Calculated properties

crystal, symmetry, case, method, remark, result
CuIrBa, C2/m, "point defect Sr_{Ba}, 1 in every 12 substituted", hybrid DFT (HSE06), -, energy of substitution -0.1 eV
SnAgY, P6_3mc, "(10-10) slab, slab thickness = 4.0 Å", hybrid DFT (HSE06), doubtful, work function 4.0 eV
Ga2Sr5, C2/c, "(001) slab, slab thickness = 12.1 Å", hybrid DFT (HSE06), -, "near-Fermi-level density of states (DOS, window half-width ≈ 0.2 eV) 0.859 states/eV per atom"
BaScB2O6, R-3, "neutral Sc-on-Ba antisite, 40-atom cell, from the pure elements", DFT-PBEsol, -, formation energy -0.1 eV